Simulation summary

Ba$_{2}$GeTe$_{2}$Se$_{2}$(10-1) slab (space group P2$_{1}$/m), outermost layer Ba, subsurface Te, from the bulk band edges by r²SCAN+rVV10 => EA 3.11 eV
NiSb2O6 (space group P42/mnm), (001) surface, ending in half a plane of NiO2 over SbO2, from the bulk band edges by r²SCAN+U => EA 5.36 eV